First-principles data

| formula | space group | system | functional | remark | result |
|---|---|---|---|---|---|
| rhombohedral Sr2AsI | R-3m, #166 | uniaxial ε_[1-100] = +3%, ε⊥ = 0 | PBEsol | - | lowest zone-center optical phonon frequency (negative if imaginary) 50.48 cm-1 |
| rhombohedral ZnCN2 (zinc carbodiimide) | R-3m, #166 | - | PET-OMat-S (machine-learned potential) | without LO-TO splitting | ω_max(Γ) 2055 cm-1 |
| orthorhombic Ti3Co | Immm, #71 | +4.5% shear deformation between [100] and [001] | WC | - | density of states N(E) averaged over approximately EF ± 0.2 eV 1.202 states/eV per atom; mean magnitude of the group velocity on the Fermi surface 2.397 10⁵ m/s; strain-induced change in total energy 6.192 meV per atom; shear component of the stress tensor 2.992 GPa |
| CaRu2GeAs | I4mm | - | SCAN+rVV10 | - | density of states N(E) averaged over approximately EF ± 0.4 eV 0.434 states/eV per atom |